First-principles data

r2SCAN+rVV10 predicts that the reaction B-N + NH3 → B-NH2 + H-N of one molecule with one B-N bond in amorphous SiBCN with 8% H (modelled as Si28B24N54C8H10) (at one 1.44 Å bond picked as typical, with the attacked B bonded to 2 N and 1 C, and the leaving N to 2 B and 1 Si at angles of 98° and 129° to the bond, in the product) (remark: the glass is a bond-switching model; the attacked bond doesn't fully break) has an attacked-B Bader charge of 2.15 e, a Bader charge on the leaving N atom of -1.94 e, an AIM charge on the nitrogen atom from the reactant molecule of -1.55 e and a Bader charge q(H) of the transferred atom of 0.41 e. r2SCAN+rVV10 predicts that the reaction B-O + H2O → B-OH + H-O of one molecule with one B-O bond in amorphous Si28B6P4O75 (BPSG, 3 B : 2 P : 14 Si) (at one 1.36 Å bond picked for a low transition state, with the attacked B bonded to 3 O, and the leaving O to 1 B and 1 Si at an angle of 160° to the bond, at the transition state) (remark: the glass is a bond-switching model) has an attacked-B Bader charge of 2.44 e, a Bader charge on the leaving O atom of -1.53 e, an AIM charge on the oxygen atom from the reactant molecule of -1.44 e and a Bader charge q(H) of the transferred atom of 0.65 e. r2SCAN+rVV10 gives the reaction B-O + H2O → B-OH + H-O of one molecule with one B-O bond in BSG oxide with a 4:15 B-to-Si atomic ratio (simulation cell Si30B8O72) (at one 1.36 Å bond picked as typical, with the attacked B bonded to 3 O, and the leaving O to 1 B and 1 Si at an angle of 150° to the bond, before the molecule comes) (remark: the glass is a bond-switching model) an attacked-B Bader charge of 2.43 e and a Bader charge on the leaving O atom of -1.63 e.